Calculated properties

We ran r²SCAN+rVV10 on a single W adatom on W(100) (remark: probably depends on the cell's size; the slab's magnetism may be an artefact) and found that its shortest distance to an W atom at the most stable adsorption site is 2.55 Å, its adatom z coordinate at its ground-state site, with the clean surface's topmost atom at z = 0 is 1.42 Å, its Bader charge in the ground-state adsorption site is -0.41 e and its adatom local spin magnetic moment, magnitude, by Hirshfeld analysis at the energetically most favorable site is 0.01 μB.